We ran r2SCAN+rVV10 on polar orthorhombic (Pca21) HfO2 with Al on 3.12% of the cation sites, Sc on 3.12% of the cation sites and compensating vacancies on 1.56% of the O sites (stress-free, one quasi-random Hf30AlScO63 cell) and found that its ⟨ε^S⟩, static relative permittivity is 20.7, its low-frequency dielectric constant along [100], the long axis, at constant strain is 18.4, its clamped static relative permittivity along b is 22.3 and its κ along the polar axis c (static, fixed strain) is 21.3.

When monoclinic HfO2 (P21/c) with compensating vacancies on 3.12% of the O sites and 12.5 cat.% Y successively filling adjacent cation planes perpendicular to the b axis of the polar phase (Hf28Y4O62 cell at its equilibrium lattice parameters) is calculated with PBEsol, the ⟨ε^S⟩, static relative permittivity is 18.0, the ε_min^S (static, smallest principal value) is 15.5, the second-largest principal static permittivity at constant strain is 18.9 and the highest principal component of the static clamped-strain permittivity is 19.6.

We ran PBEsol on perovskite CaTiO3:Na,Ta (2 Na_Ca + 2 Ta_Ti per 8 f.u.) (one special quasirandom structure, stress-free geometry, space group P1, pseudocubic a ≤ b ≤ c, mechanically clamped single domain at 0 K) (remark: the same calculation in r2SCAN+rVV10 missed its lab check; the perovskite cell's tilts and polarity may come from its cation order; a very soft mode makes the permittivity uncertain along one axis; the cell is polar, so this may be a frozen ferroelectric's response; r2SCAN+rVV10 overestimates undoped CaTiO3's permittivity) and found that its avg. static dielectric constant κ is 182, its static relative permittivity along the a axis is 266, its static permittivity in the b direction is 222 and its static ε_r along c is 57.8.

When polar orthorhombic (Pca21) Hf0.5Zr0.5O2 with Tm on 12.5% of the cation sites and compensating vacancies on 3.12% of the O sites (zero pressure, one Hf14Zr14Tm4O62 SQS) is calculated with r2SCAN+rVV10, the ⟨ε^S⟩, static relative permittivity is 24.1, the low-frequency dielectric constant along [100], the long axis, at constant strain is 20.2, the clamped static relative permittivity along b is 23.9 and the κ along the polar axis c (static, fixed strain) is 28.1.